1. amorphous InGaZnO4 quenched at 3 K/ps, O atom (bonded to 3 Ga; 3.71 Å from the defect) at an O vacancy holding one H (charge -1; as H on metal; the missing O was bonded to 1 In, 1 Ga and 2 Zn; nearest metals Ga at 1.7 Å, Zn at 1.9 Å, In at 2.4 Å, Zn at 2.5 Å and Ga at 3.5 Å): r2SCAN meta-GGA (remark: such values missed their lab check; a learned potential made the glass; it may ionize in a larger cell; metals trap two of the electrons, and in HSE06 such forms are almost never as stable as charge +1) ¹⁷O NMR quadrupolar coupling parameter C_Q 4.16 MHz, quadrupolar asymmetry 0.47
2. hydroxylated monoclinic HfO2(-111), with 2.3 terminal OH and 2.3 bridging OH per nm², adsorbed product of the step O-H* + SiMe3(NMe2) → O-SiMe3* + HNMe2, coverage 0.76 per nm²: r2SCAN on r2SCAN+rVV10 geometries (remark: the product may have lower forms) vacuum-level shift upon adsorption (vs. the adsorbate-free surface) -0.42 eV
3. fluorinated monoclinic ZrO2(-111), with 18.0 F per nm², ligand transfer F* + AlCl(CH3)2 → CH3* + AlFCl(CH3), which hands CH3 to a top Zr atom (originally bonded to 5 F and 3 O), 1.33 nm² cell: RPBE//r2SCAN+rVV10 (remark: not checked against measurements; the starting site has a lower form; the surface is metastable, as it has a lower form) reactant adsorption energy before reaction (negative means binding) -0.04 eV, reaction energy at infinite separation of both reactants and products 0.45 eV, reaction energy before product desorption, relative to the separated reactants 0.35 eV, energy to desorb the gaseous product 0.11 eV
4. α-cristobalite SiO2(101) with 4.9 single Si-OH groups per nm², reaction O-H* + CoCp2 → O-Co(C5H5)* + CpH (first ligand exchange), 1.63 nm² surface cell: r2SCAN+rVV10 (remark: this method missed its lab check on barriers; a higher saddle may lie on the way; a spin crossing wasn't calculated; its electronic state is in doubt) overall activation energy, largest rise from any state to a later one, with desorption included 1.67 eV
5. 4H-SiC [P63mc], W on Si's site, 4H polytype, charge -1, spin 3/2, on the hexagonal site of Si, about C3v symmetry, nucleus: W with 4 C at 2.03 to 2.09 Å, part of the defect and with the most spin: HSE06 hybrid DFT net spin within the atom's Voronoi cell 1.662 electrons, PAW-sphere s spin population of the atom 0.119 electrons, spin-up minus spin-down p occupation in the atom's PAW sphere 0.011 electrons, d-orbital spin population in the atom's PAW sphere 1.419 electrons, f-electron spin density integrated over the atomic PAW sphere -0.001 electrons
6. Σ73 (11 5 0)[001] symmetric tilt grain boundary in bcc Mo: RPBE (remark: not checked against measurements) work of separation 3.80 J m-2
7. Si dangling bond with mixed back-bonding (two O, one Si) near SiO2-covered Si(110), 1.4 Å into the amorphous SiO2 from interface 1, total charge 0, reaction: Si• + HF → Si-F + H: LC-ωPBE (remark: one path at one site in one model; the released atom ends up bonded, not free; more than one step, with one saddle converged; not checked against measurements) ETS − EIS 0.47 eV, backward barrier 1.48 eV
8. Sc,Nb-codoped polar orthorhombic Hf0.5Zr0.5O2 (Pca2₁) with 12.5% Sc and 12.5% Nb on the cation sites, zero external stress, single Hf12Zr12Sc4Nb4O64 SQS cell, concerted ferroelectric switching via tetragonal geometry: DFT (PBEsol) (remark: not checked against measurements) ferroelectric switching barrier 52.7 meV per formula unit, relative energy of the reversed state (initial state = 0, dopants not redistributed) -1.3 meV per formula unit, c-axis spontaneous polarization, half the polarization change on switching 55.6 μC cm⁻²
9. Si(100)-(2×1):H,OH with one of each on every dimer and all OH along the same edge of the row, Ru atom (in O3Ru; bonded to 3 O, and to Si of the surface) of reacted RuO4 (split into O2Ru (on Si) and 2 × O (on Si)), adsorbate coverage of 0.85 per nm²: r2SCAN ΔSCF on r2SCAN+rVV10 geometries (remark: not checked against measurements; other products may be lower; less sure, as electrons probably drifted into a level that the hole pulls down; less sure for a transition metal in a compound) Ru 3d5/2 XPS peak shift in binding energy, referenced to Ru with 4 bonded O neighbours in RuO4 vapour -11.84 eV, final-state relaxation contribution to the Ru 3d5/2 chemical shift from ruthenium bonded to 4 oxygen atoms in the free RuO4 molecule -3.23 eV
10. wurtzite ZnO with Mg on 16.7% of the cation sites, (0001) film at 0% biaxial strain, one quasi-random Zn40Mg8O48 cell, uniform polarization reversal through the layered hexagonal structure: r2SCAN+rVV10 volume per cation site (TS) 21.57 Å^3, c/a at the transition state 1.476, computed energy gap (at the transition state) 1.89 eV
11. non-crystalline In–Ga–Zn oxide with [In]:[Ga]:[Zn] = 1:3:2, O atom (neighbours Ga at 1.86 Å (which has 4 O), Ga at 1.88 Å (4 O), Ga at 2.20 Å (4 O); 2.91 Å from the defect) at an O vacancy holding one H (charge +1; as H on metal; the missing O was bonded to 1 In, 1 Ga and 1 Zn; nearest metals Zn at 1.7 Å, Ga at 2.0 Å, In at 2.6 Å, Ga at 3.1 Å and Ga at 3.2 Å): r2SCAN meta-GGA (remark: not checked against measurements; a learned potential made the glass; without the cell's charged background, about 0.2 eV higher per unit of positive charge; with the core hole its sign may differ) initial-state O 1s core-level binding energy shift relative to the O average in the defect-free film 0.15 eV, O 1s BE shift (initial state only, same atom, defective minus pristine) 0.57 eV
12. triclinic ordered Hf0.5Zr0.5O2 [P-1, triclinic], sodium at an interstitial site (Na_i), ordered phase of the alloy: r2SCAN meta-GGA (remark: a lower state may be missing) unpaired-spin count for q = +1 0.0, unpaired-spin count for q = 0 1
13. reaction Ru(CH2CHCHCH2)(PhEt)* → Ru(cyclo[C(CHCH3)CHCHCHCHCH])(CH2CHCHCH2)* + H* on Ru(10-11), PhEt: ethylbenzene: harmonic transition-state theory on RPBE//rev-vdW-DF2 (remark: a bond is so stretched that an adsorbate may be little more than its pieces; the barrier may be far too high, as the path may not begin at the reactant's lowest pose) base-10 logarithm of the per-site reverse rate constant in s⁻¹ at 300 °C and unit coverages 1.6
14. clean W(110) surface, reaction [C5H4N]* + Hf(MeCp)2Me(OMe) → Me* + [C5H4N]Hf(MeCp)2(OMe)* (Hf(MeCp)2Me(OMe) = methoxo(methyl)bis(methylcyclopentadienyl)hafnium) at a full inhibitor layer of pyridine (bound by pyridine → C5H4N* + ½ H2; 4.7 per nm²), 1.48 nm² supercell: rev-vdW-DF2//r2SCAN+rVV10 (remark: not checked against measurements; from a constrained structure, not a true saddle) TS energy relative to separated reactants 3.63 eV, transition-state energy relative to the adsorbed state 4.23 eV
15. aqueous [Cu(OH)3(H2O)], square planar, singlet: ωB97M-V/SMD//B3LYP-D4 with no outer waters Cu–OH Wiberg bond index (min) 0.40, highest Wiberg bond index (WBI) between Cu and a hydroxide ligand 0.49, Wiberg bond index (WBI) of the Cu–water bond 0.19
16. non-crystalline In–Ga–Zn oxide with [In]:[Ga]:[Zn] = 2:1:2, In atom (bonded to 6 O; to 5 O without the defect; 2.70 Å from the defect) at interstitial H (charge +1; as a hydroxyl; nearest metals Zn at 2.5 Å, Zn at 2.5 Å, Zn at 2.5 Å, In at 2.6 Å and In at 2.7 Å): r2SCAN meta-GGA (remark: such values missed their lab check, which had only other elements; a learned potential made the glass; the structure isn't a minimum in HSE06) ¹¹⁵In quadrupolar coupling constant C_Q 202 MHz, quadrupolar asymmetry 0.64
17. Cl segregant at the Σ11 (332)[1-10] STGB in fcc Cu, 1 solute atom per 1.20 nm²: r2SCAN meta-GGA (remark: this method missed its lab check) impurity segregation energy from substitutional solution in bulk copper, energetically most favourable site (negative if bound) -0.96 eV
18. non-crystalline In–Ga–Zn oxide with [In]:[Ga]:[Zn] = 2:2:1, In atom (bonded to 5 O; 3.14 Å from the defect) at interstitial H (charge -1; as H on metal; nearest metals In at 1.8 Å, In at 2.0 Å, Ga at 2.8 Å, In at 3.1 Å and Zn at 3.2 Å): r2SCAN meta-GGA (remark: such values missed their lab check, which had only other elements; a learned potential made the glass; usually not the lowest form at this charge) ¹¹⁵In quadrupolar coupling constant C_Q 319 MHz, quadrupolar asymmetry 0.55
19. MFM capacitor at V = 0 (film: Pca21 Hf0.5Zr0.5O2 (111), both electrodes: Ru (0001)), 6 cation planes thick, ordered alloy, at +2% biaxial strain, hcp Ru strained to fit the film, abrupt single-domain model, polarization counted from cubic fluorite: PBEsol with a finer k-mesh on r2SCAN+rVV10 geometries (remark: the same calculation in HSE06 missed its lab check) EC − EF at the interface that the polarisation points away from 1.58 eV, electron Schottky barrier height with polarization pointing toward the interface 1.75 eV, hole barrier Φh at the interface with negative bound polarization charge 2.37 eV, hole barrier Φh at the interface with positive bound polarization charge 2.21 eV
20. SiH2(NMe2)2 adsorbed on bare Ir(111), adsorbed without dissociation, 0.98/nm²: r2SCAN+rVV10 (remark: at best metastable, as a reacted form is lower in r2SCAN+rVV10) minimum H-Ir distance between adsorbate H and surface Ir 2.11 Å, largest C-H bond length change upon adsorption 0.036 Å, largest Si-N bond length change upon adsorption 0.020 Å, largest C-N bond length change upon adsorption -0.018 Å
21. wurtzite gallium mononitride [P63mc, hexagonal], gallium-site sodium (NaGa), spin state with total moment 1 μB for defect charge -1 and 0 μB for defect charge -2: HISS (remark: from an extrapolated curve; such barriers missed their lab check, and real ones can be far lower) Eb,p (classical, CC diagram, q = -2 before capture) 0.41 eV
22. gas-phase ion-pair formation e⁻ + ZnEt(iPr) → Zn(iPr)⁺ + C2H5⁻ + e⁻: PBE0-D3(BJ)//ωB97X-D3(BJ) (remark: not checked against measurements) 0 K thermochemical threshold energy 9.72 eV
23. bare C54-TiSi2(001) slab, reaction Hf(NMe2)4 → Hf(NMe2)3* + NMe2* (Hf(NMe2)4 = tetrakis(dimethylamido)hafnium), 1.57 nm² surface unit cell, gas-phase pressure of 10 Pa: transition-state theory on rev-vdW-DF2//r2SCAN+rVV10 (remark: this method missed its lab check on sticking probabilities; the slab has a lower form) Arrhenius activation energy for reaction from the adsorbed state (250 °C) 0.59 eV, log10[k(250 °C)/s⁻¹] for the adsorbed precursor state reacting 7.0, log kb (base 10, backward reaction, s⁻¹) at 250 °C 4.4, base-10 logarithm of the per-site forward rate in s⁻¹ at 250 °C, assuming no reverse reaction 4.1
24. substoichiometric polar Pca2_1 ZrO2 with uncompensated oxygen vacancies occupying 3.12% of the O sublattice, -2% biaxially strained single-domain (001) film, Zr32O62 cell, axes 1 and 3 along the long axis and the fluorite-referenced polarization, respectively: r2SCAN+rVV10 (remark: not checked against measurements) e33 piezoelectric coefficient -1.44 C/m2, e31 piezoelectric coefficient -0.88 C/m2, e32 piezoelectric coefficient -1.94 C/m2, e15 piezoelectric coefficient -0.07 C/m2, e24 piezoelectric coefficient 0.84 C/m2
25. wurtzite-type AlN with calcium substituted on 25% and tantalum on 12.5% of the cation sites, σ = 0, monodomain, single SQS configuration, Al30Ca12Ta6N48: DFT (PBEsol) (remark: not checked against measurements) e33 piezoelectric coefficient 2.25 C/m2, e31 piezoelectric coefficient -0.42 C/m2, e15 piezoelectric coefficient -0.30 C/m2, piezoelectric stress constant e31,f of a clamped thin film -2.02 C/m2
26. gaseous CCl2I2, name: dichlorodiiodomethane: binary-encounter-Bethe (BEB) theory on Hartree-Fock orbitals with an ωB97M-V threshold (remark: not checked against measurements) total electron-impact ionization cross section at 70 eV 17.5 Å², total electron-impact ionization cross section at 100 eV 16.4 Å², total electron-impact ionization cross section at 200 eV 12.3 Å², total electron-impact ionization cross section at 500 eV 6.91 Å², total electron-impact ionization cross section at 1000 eV 4.11 Å²
27. Si–C bond cleavage by HF in the low-k organosilicate cluster model SiF3-CH3 in aqueous solution, no further explicit waters, etchant at 1 mol/L, direct path with no adduct: DLPNO-CCSD(T)/CBS//B3LYP-D4 plus ωB97M-V/SMD solvation (remark: this method missed its lab check) ΔG of the reactant complex vs. separated reactants (25 °C) 21.3 kJ mol⁻¹, Gibbs energy of the transition state relative to the separated reactants (Si-F forms, Si-C breaks and H transfer, 25 °C) 182.8 kJ/mol, Gibbs free energy change from the separated reactants to the product complex at 25 °C -77.3 kJ mol⁻¹
28. one Xe atom on pristine 2D SiO2 (freestanding hexagonal bilayer), at the transition state for permeation: r2SCAN+rVV10 out-of-plane distance from the sheet's midplane 2.05 Å, Bader charge q on the Xe atom 0.05 e, minimum Xe(guest)–O(sheet) distance 2.83 Å, minimum Xe(guest)–Si(sheet) distance 3.13 Å, mean outward in-plane relaxation of the nearest atoms around the opening, away from the guest 0.13 Å, maximum atomic displacement in the sheet 0.22 Å
29. V_GaH_2 near the interface of amorphous Al2O3 on amorphous InGa3Zn2O8, 2.2 Å deep in a-InGa3Zn2O8, measured from interface 1: HISS (remark: one site in one model; includes a wider rearrangement of the stack; the same calculation in HSE06 missed its lab check) thermodynamic transition level ε(+3/+2) relative to the valence band maximum of amorphous InGa3Zn2O8 1.16 eV, thermodynamic transition level ε(+2/+1) relative to the valence band maximum of amorphous InGa3Zn2O8 1.96 eV, thermodynamic transition level ε(+1/-1) relative to the valence band maximum of amorphous InGa3Zn2O8 1.87 eV
30. chd adsorbed on Si-terminated Mo5Si3(110), chd: 1,3-cyclohexadiene: rev-vdW-DF2 nearest surface Si distance from adsorbate C 1.93 Å, nearest surface Mo distance from adsorbate C 2.55 Å, max. C-C bond length (adsorbate) 1.53 Å
31. isolated C⁰–Rb⁰ atom pair, pair energy minus the sum of the isolated-atom energies, lowest state found: scalar-relativistic ωB97M-V (remark: not checked against measurements) potential energy of interaction with the atoms 0.9 Å apart 72.45 eV, potential energy of interaction with the atoms 1 Å apart 44.87 eV, potential energy of interaction with the atoms 1.1 Å apart 27.96 eV, potential energy of interaction with the atoms 1.2 Å apart 17.65 eV, potential energy of interaction with the atoms 1.3 Å apart 11.35 eV, potential energy of interaction with the atoms 1.4 Å apart 7.425 eV
32. gas-phase reaction Ti(iBu)4 → Ti(iBu)3 + iBu: PBE0-D3(BJ) r(Ti-C), leaving ligand, reactant geometry 2.075 Å, total Wiberg-Mayer bond index to the leaving ligand 0.86, relaxed bond force constant k_relaxed for the bond that dissociates 181 N/m, Bader fragment charge of the leaving ligand before dissociation -0.48 e, vertical bond dissociation energy, electronic energy only 300 kJ mol⁻¹